{"formula": "bare (0001)-oriented cobalt surface", "case": "surface Co atom (bonded to 9 Co, and to 2 C of the adsorbate; 0.3 Å above the adsorbate-free surface's top heavy atom) beside intact adsorbed CoCp(CO)2, coverage 1.19 per nm²", "xc": "r2SCAN ΔSCF on r2SCAN+rVV10 geometries", "remark": "its lab check passed, but had no case like this; its calibration, in a metal, may not carry over; about the mean of a spin-split line", "Co 2p3/2 core-level binding energy relative to E_F (calibrated against one experimental peak) [eV]": 778.31}